stannite CuZn2GaS4, uniaxially strained by -0.75% along [001]; r2SCANh; calculated minimum direct energy gap: 2.549 eV
ErCoIn4 in Pmma; GGA-PBE; unit-cell parameter a: 8.500 Å; unit cell dimension b: 4.269 Å; c-axis lattice parameter: 7.254 Å
Co2GeSi in P21, monoclinic, uniaxially strained by +0.75% along [100]; r²SCAN; strain energy per atom: 0.476 meV atom⁻¹; uniaxial stress σ (positive in tension): 1.821 GPa
zinc-blende MnN; GGA-PBEsol; calculated energy band gap: 0.00 eV
TaNbSb2 in P1, Cm order; GGA-PBEsol; cell volume per atom: 20.7 Å³ per atom
TiPtS3Se, two-dimensional structure; GGA-PBE (remark: doubtful); valence band maximum below the vacuum level: 6.07 eV
Ni4GePt in P-6m2, hexagonal; r²SCAN; formation energy per atom: -0.07 eV/atom
Ti2NbN3 in P-3m1, +2.4% biaxial strain in the (0001) plane; GGA-PBE; (0001) out-of-plane strain: -2.122 %
La2Ag2Hf3O10 in I4/mmm, tetragonal; DFT-LDA; formation energy per atom: -3.10 eV/atom
Zr3CN2 in P-3m1, trigonal; SCAN; formation energy per atom: -1.72 eV/atom
Co3O4 in Fd-3m; WC; calculated minimum direct energy gap: 0.186 eV
TlIn2P3 in P3m1, +3% uniaxial strain along [1-100]; GGA-PBE; calculated energy band gap: 0.00 eV
Li4BaMgSi2 in Pmm2, orthorhombic, -1.2% (100) biaxial strain; GGA-PBEsol; strain energy per atom: 1.479 meV atom⁻¹; average in-plane stress (tensile positive): -0.851 GPa
SnSi2Ge3 in Imm2, orthorhombic, uniaxially strained by -0.5% along [001]; r²SCAN; unit-cell parameter a: 4.051 Å; unit cell dimension b: 12.15 Å; c-axis lattice parameter: 5.708 Å; volumetric mass density: 4.642 g/cm^3; mean nearest-neighbour distance: 2.430 Å; shortest Sn–neighbor distance in the first coordination shell: 2.595 Å
MnPtAs in P42/mmc, tetragonal; r²SCAN; cell volume per atom: 18.2 Å³ per atom
IrPt2NiSi4 in Pm; r²SCAN; volumetric mass density: 11.09 g/cm^3; mean nearest-neighbour distance: 2.368 Å; unit-cell parameter a: 5.408 Å; unit cell dimension b: 3.514 Å; c-axis lattice parameter: 5.938 Å; conventional unit cell angle β: 90.45 deg
Sb4PO4I in C2/m; DFT-LDA; density of states within about 0.2 eV of the Fermi energy: 0.034 states/eV per atom
layered hexagonal AlN; GGA-PBE (remark: doubtful); static dielectric constant κ: 29.1 [experimental value: AlN (hexagonal, P63mc): static permittivity = 8.9 (at 1 MHz)]
Sn3Si in P3m1, trigonal, -3% (0001) biaxial strain; GGA-PBE; cell volume per atom: 30.8 Å³ per atom
ZnSnO2 in P4mm, tetragonal; PBE+D3(BJ) (remark: without LO-TO splitting); highest optical phonon frequency at Γ: 515 cm⁻¹
ScTaO4 in P-4m2, tetragonal; GW (G0W0@PBE); calculated energy band gap: 3.96 eV
low quartz (SiO2); GGA-PBE; relative energy vs. the I4/mmm polymorph: -7.43 meV atom⁻¹
SnMgO2, two-dimensional structure; HSE06@PBE; calculated energy band gap: 2.99 eV
In2GaAlS6 in Cm; HSE06@PBE; calculated minimum direct energy gap: 2.573 eV
TaNb3P4 in C2, monoclinic, uniaxially strained by +1.5% along [100]; PET-OMAD-S (machine-learned potential); cell volume per atom: 15.7 Å³ per atom
HgCd2S2Se in P3m1, trigonal; GGA-PBE; cell volume per atom: 27.6 Å³ per atom
Hg4Se3Te in P3m1, trigonal; GGA-PBEsol (remark: doubtful); cell volume per atom: 30.4 Å³ per atom
HfPt3Si4 in Pm, monoclinic; PET-OMAD-S (machine-learned potential); formation energy per atom: -0.63 eV/atom
TiPtNi2Si4 in Pm, monoclinic, +1.5% [001] uniaxial strain, lateral dimensions fixed; GGA-PBEsol; mean nearest-neighbour distance: 2.372 Å; shortest Ni–neighbor distance in the first coordination shell: 2.321 Å; d_max from Ni to its first coordination shell: 2.462 Å
HfTaSe4 in C2/m, monoclinic, -3% (001) biaxial strain; PBE+D3(BJ); density of states within about 0.2 eV of the Fermi energy: 0.352 states/eV per atom; strain energy per atom: 13.05 meV atom⁻¹; average in-plane stress (tensile positive): -3.326 GPa
Ti3C2F in P-4m2, +1.12% shear strain between [100] and [001]; r²SCAN; density of states within about 0.2 eV of the Fermi energy: 0.747 states/eV per atom; strain energy per atom: 0.248 meV atom⁻¹; shear stress: 0.614 GPa
GeC3O8 in C2, monoclinic, uniaxially strained by +3% along [100]; mBJ; hole effective mass m_h* harmonically averaged over directions: 2.646 m0